Computed values

| crystal | case | functional | remark | O K-edge XAS peak cross-section (1st of 2 peaks) [Mb] | peak absorption cross section at the oxygen K edge (2nd peak out of 2) [Mb] |
|---|---|---|---|---|---|
| a-InGaZnO4 at a low density of 5.53 g/cm³ | O atom (of a hydroxyl; neighbours Ga at 1.92 Å (which has 4 O), Zn at 1.96 Å (4 O), Zn at 2.39 Å (5 O); H at 0.974 Å; 0.97 Å from the defect) at interstitial H (charge +1; as a hydroxyl; nearest metals Zn at 2.3 Å, Ga at 2.4 Å, Zn at 2.8 Å, Zn at 2.9 Å and Zn at 3.1 Å), 1 eV broadening, energy scale calibrated to ZnO's measured peak | r²SCAN with a full core hole | not checked against measurements; a learned potential made the glass | 1.79 | 1.06 |